ordered In0.75Al0.25As in R3m (ε = +2.4% along [11-20], all other strain components zero) was studied in HSE12s, where its computed direct gap Eg,dir equals 0.708 eV, its E(ε) − E(0) equals 5.359 meV/atom and its applied uniaxial stress (σ > 0 for tension) equals 2.608 GPa.

Within GGA-PBEsol, CuBiOTe in P4/nmm (-0.75% uniaxial strain along [100]) is found to have a softest optical mode frequency at q = 0 (negative if unstable) of 49.14 cm-1.

ordered W0.5Mo0.5 in P21/m was studied in GAM, where its ΔEf equals 0.0 eV per atom.

Within GGA-PBEsol, SrMgGa2Al in I-4m2 is found to have a resistivity–mean free path product in the basal plane of 17.16 10⁻¹⁶ Ω m², a (ρλ)_c of 32.48 10⁻¹⁶ Ω m², a ν (Hill average) of 0.189, a polycrystalline longitudinal sound velocity of 5.071 km/s, a transverse elastic wave velocity in the polycrystal of 3.140 km/s and an elastic Debye temperature θD of 369.3 K.

ordered KI0.25Cl1.75 in P1 was studied in GGA-PBEsol, where its static k value equals 13.

Ba2Pt3 in R-3m was studied in r2SCAN meta-GGA, where its density ρ equals 10.05 g cm⁻³, its mean nearest-neighbour distance equals 2.934 Å, its a equals 4.432 Å, its c lattice constant equals 25.05 Å and its average Pt-site bond length (first coordination sphere) equals 2.872 Å.

CaBiAsO6 in P312 (-1% biaxial strain in the (11-20) plane) was studied in GGA-PBEsol, where its E(ε) − E(0) equals 1.330 meV/atom and its mean in-plane normal stress in the tension-positive convention equals -1.647 GPa.

Within r2SCAN meta-GGA, TaSnSe4 in P2/m is found to have a computed VBM–CBM gap of 0.0 eV.

VWNbRu in F-43m was studied in DFT-LDA, where its ΔEf equals -0.1 eV per atom.

CuHg2InSe4 in I-4 was studied in SevenNet-0 (machine-learned potential) (remark: without LO-TO splitting), where its highest phonon wavenumber at q = 0 (without LO–TO splitting) equals 190 cm-1.

MgHgZnS3 in Pmm2 was studied in PET-OMat-S (machine-learned potential), where its volume equals 23 A^3/atom.

Bi6O8S in R-3 was studied in SevenNet-0 (machine-learned potential), where its shear modulus (VRH average) equals 16.23 GPa, its Young's modulus (Voigt–Reuss–Hill average) equals 37.90 GPa, its elastic stiffness coefficient c11 equals 45.68 GPa, its elastic stiffness coefficient c12 equals 0.81 GPa, its elastic stiffness coefficient c13 equals 9.52 GPa and its elastic stiffness coefficient c33 equals 40.09 GPa.

Within PET-MAD-S 1.6 (machine-learned potential), BaZn2GaGe in I-4m2 is found to have an elastic stiffness coefficient c44 of 0.83 GPa, a ν (Hill average) of 0.419, a polycrystalline longitudinal sound velocity of 3.220 km/s, a transverse elastic wave velocity in the polycrystal of 1.201 km/s and an elastic Debye temperature θD of 145.2 K.

W2MoSi in P42/mmc was studied in HSE06 hybrid DFT (remark: doubtful: it includes the strain energy of another functional's geometry), where its ΔEf equals -0.1 eV per atom.

Within EAM (force field), Ni2PtFe in P4/mmm is found to have a volume of 12 A^3/atom.

Experiment gives GaS (P63/mmc) a band gap of 2.59 eV (hexagonal, indirect). 2H-GaS was studied in DFT-LDA, where its computed VBM–CBM gap equals 1.3 eV.